DFT results

With rev-vdW-DF2, we obtain for the dissociation step *CHOH → *CH + *OH on the (110) facet of CoSi2 terminated by both Co and Si (remark: not checked against measurements) a reaction energy at infinite separation of the adsorbed species of -1.31 eV.
Calculations on a Ga atom (bonded to 4 O at 1.81 to 1.87 Å) in amorphous oxide of Ga and Zn in the atomic ratio 1:1 (quenched structure 2, no defects) with HSE06 on r²SCAN geometries (remark: such values missed their lab check; a learned potential made the glass) yield a nuclear quadrupole coupling constant C_Q of ⁷¹Ga of 23.0 MHz.
Calculations on HCl adsorbate on a clean RuO2(110) substrate (coverage 0.85 per nm², reacted: split into Cl (on Ru) and H (on O), 1 Cl-H bond opened) with r²SCAN+rVV10 (remark: the slab's magnetism is unchecked; the slab's magnetism is probably much exaggerated) yield a length of the shortest adsorbate-to-surface Cl-Ru bond of 2.32 Å, a length of the shortest adsorbate-to-surface H-O bond of 0.98 Å and a d_min(H···Cl) for O-H···Cl hydrogen bonds donated by the surface of 2.30 Å.
Calculations on the aqueous cleavage of the B-N bond of B(NH2)(OH)-NHB(NH2)2 (a cluster model of boron nitride) by F⁻ (3 further explicit waters, etchant at 1 mol/L, associative path) with r²SCAN-D4/SMD//B3LYP-D4 (remark: this method missed its lab check) yield a G_rel of the product complex (25 °C, reference: infinitely separated reactants) of 24.6 kJ/mol.
Calculations on the reaction Si2H6(g) + H* → SiH3* + SiH4(g) (exchange with a surface group; the two bonds swap partners) at a surface Ge atom next to Ge on H-covered Si(001)-2×1 (2.36 nm² cell) with transition-state theory on HSE06-D3(BJ)//r²SCAN+rVV10 (remark: not checked against measurements) yield a common logarithm of the barrier-crossing frequency per free site, in s⁻¹, from the gas at 1 Torr and 400 °C of -10.4, a common logarithm of the barrier-crossing frequency per free site, in s⁻¹, from the gas at 1 Torr and 600 °C of -7.3, a common logarithm of the barrier-crossing frequency per free site, in s⁻¹, from the gas at 1 Torr and 800 °C of -5.3, a common logarithm of the barrier-crossing frequency per free site, in s⁻¹, from the gas at 1 Torr and 1000 °C of -3.8, a log10 of the rate constant in s⁻¹ from the adsorbed state at 400 °C of -3.4 and a log10 of the rate constant in s⁻¹ from the adsorbed state at 600 °C of 0.5.
Calculations on the gas-phase dissociation ZnEt2(py)⁺ → ZnEt(py) + C2H5⁺ (py: pyridine) with ωB97M-V//ωB97X-D3(BJ) (remark: not checked against measurements) yield an E_diss at 0 K of 3.85 eV.
Calculations on the reaction In* + 3 HCl(g) + 2 N2H4(g) → In vacancy holding 3 H + InCl3(N2H4)2(g) at a top In atom (originally bonded to 5 O) on bare bixbyite In2O3(111) (1.78 nm² cell) with RPBE//r²SCAN+rVV10 (remark: not checked against measurements) yield an overall reaction energy per removed atom of -3.10 eV.
With HSE06, we obtain for an O vacancy in amorphous In-Ga oxide (In:Ga = 1:1) (180-atom sample no. 6) (remark: a learned potential made the glass; not checked against measurements) a long-range migration barrier from the lowest-energy site, charge state +2 of 1.49 eV.